Computed values

Calculations on an ordered monolayer of the carboxylic acid C7H5F9O2 (R-COOH → RCOO* + H*, R = 1H,1H,2H,2H-perfluorohexyl, H* on a surface anion) on TiO₂ (anatase, (101) surface, no adsorbates) (2.07 molecules per nm², 2 per cell) with r²SCAN+rVV10 on rev-vdW-DF2 geometries (remark: not checked against measurements) yield a grafting energy per molecule from the vapour onto the ungrafted surface (favourable when negative) of -2.00 eV.
With rev-vdW-DF2, we obtain for an ordered monolayer of the thiol C6H5F9S (R-SH → RS* + H*, R = 1H,1H,2H,2H-perfluorohexyl, H* on a surface anion) on pristine (101̄0) face of GaN (2.03 molecules per nm², 1 per cell) (remark: not checked against measurements) a grafting energy per molecule from the vapour onto the ungrafted surface (favourable when negative) of -3.17 eV and a monolayer formation energy per unit area from the uncoated surface and the gas (negative if favourable) of -6.4 eV/nm².
Calculations on an ordered monolayer of the carboxylic acid C12H24O2 (R-COOH → RCOO* + H*, R = undecyl, H* on a surface anion) on bare wurtzite ZnO(101̄0) (2.98 molecules per nm², 1 per cell) with BEEF-vdW on rev-vdW-DF2 geometries (remark: not checked against measurements) yield a grafting energy per molecule from the vapour onto the ungrafted surface (favourable when negative) of -2.84 eV.
Calculations on an ordered monolayer of the alcohol C12H26O (R-OH → RO* + ½ H2, R = dodecyl) on bare Ir(111) (4.49 molecules per nm², 2 per cell) with BEEF-vdW on rev-vdW-DF2 geometries (remark: not checked against measurements; a thicker slab probably binds a little more strongly) yield a grafting energy per molecule from the vapour onto the ungrafted surface (favourable when negative) of -0.48 eV.